{"compound": "polar orthorhombic (Pca21) Hf0.5Zr0.5O2 with Ba on 6.25% of the cation sites and compensating vacancies on 3.12% of the O sites", "system": "clamped to the polar phase's (001) plane at 0% biaxial strain, in its own lowest orientation, one quasi-random Hf15Zr15Ba2O62 cell", "method": "r2SCAN+rVV10", "volume per cation site [Å³]": 34.15, "mean in-plane stress (positive if tensile) [GPa]": 0.0}
{"compound": "ZB Al0.67Sc0.33N containing 8.33% calcium and 8.33% hafnium (cation basis)", "system": "unstressed, disorder represented by a single Al24Sc16Hf4Ca4N48 quasirandom cell", "method": "r2SCAN+rVV10", "volume per cation site [Å³]": 25.10}
{"compound": "ZrO2:(Sc,Cl) in the polar Pca2₁ phase, 6.25% cation-site Sc and 3.12% anion-site Cl", "system": "0 GPa, one Zr30Sc2O62Cl2 quasirandom supercell, spatially uniform +P to −P switching, tetragonal pathway", "method": "r2SCAN+rVV10", "volume per cation site (at the transition state) [Å³]": 34.52, "calculated band gap (at the transition state) [eV]": 4.27}
{"compound": "antipolar orthorhombic (Pbca) Hf0.5Zr0.5O2 with Ho on 18.8% of the cation sites and compensating vacancies on 4.69% of the O sites", "system": "stress-free, one quasi-random Hf13Zr13Ho6O61 cell", "method": "r2SCAN+rVV10", "remark": "the antipolar phase is strongly distorted; a more distorted form of the stress-free antipolar phase is lower", "volume per cation site [Å³]": 34.21}
{"compound": "(Be, Si)-codoped w-GaN with Be on 12.5% and Si on 12.5% of cation sites", "system": "stress-free, single Ga36Be6Si6N48 special quasirandom structure, collective polarization reversal through the hexagonal-BN-like intermediate", "method": "r2SCAN+rVV10", "volume per cation site (at the transition state) [Å³]": 20.93, "c/a ratio (at the transition state)": 1.462, "calculated band gap (at the transition state) [eV]": 1.90}
{"compound": "P42/nmc ZrO2 containing 3.12 cation% Mg, compensating O vacancies on 1.56% and further uncompensated O vacancies on 3.12% of the O sites", "system": "unstressed, disorder represented by a single Zr31MgO61 quasirandom cell", "method": "r2SCAN+rVV10", "volume per cation site [Å³]": 33.31}
{"compound": "tetragonal (P42/nmc) Hf0.5Zr0.5O2 with Al on 3.12% of the cation sites, Gd on 3.12% of the cation sites and compensating vacancies on 1.56% of the O sites", "system": "stress-free, one quasi-random Hf15Zr15AlGdO63 cell", "method": "r2SCAN+rVV10", "volume per cation site [Å³]": 33.39}
{"compound": "ZB AlN containing 16.7% beryllium and 16.7% silicon (cation basis)", "system": "unstressed, disorder represented by a single Al32Be8Si8N48 quasirandom cell", "method": "r2SCAN+rVV10", "volume per cation site [Å³]": 19.48}
{"compound": "polar orthorhombic (Pca21) Hf0.5Zr0.5O2 with Ce on 12.5% of the cation sites", "system": "(001) film at -2% biaxial strain, one quasi-random Hf14Zr14Ce4O64 cell, uniform polarization reversal through the tetragonal structure", "method": "r2SCAN+rVV10", "volume per cation site (at the transition state) [Å³]": 33.56, "calculated band gap (at the transition state) [eV]": 2.55}
{"compound": "(Na, Ga)-codoped w-ZnO with Na on 4.17% and Ga on 4.17% of cation sites", "system": "fully relaxed, one Zn44Na2Ga2O48 SQS, lowest unconstrained polarization switching pathway found for 48 f.u.", "method": "r2SCAN+rVV10", "volume per cation site (at the transition state) [Å³]": 24.04, "c/a ratio (at the transition state)": 1.597, "calculated band gap (at the transition state) [eV]": 1.19}
{"compound": "layered hexagonal Al0.75Sc0.25N co-doped with 4.17 cat% Zn and 4.17 cat% Si, held flat", "system": "unstressed, disorder represented by a single Al32Sc12Si2Zn2N48 quasirandom cell", "method": "r2SCAN+rVV10", "volume per cation site [Å³]": 21.21, "c/a ratio": 1.256}
{"compound": "rock salt ZnO with Ga on 8.33% of the cation sites and compensating vacancies on 4.17% of the cation sites", "system": "stress-free, one quasi-random Zn42Ga4O48 cell", "method": "r2SCAN+rVV10", "volume per cation site [Å³]": 19.11}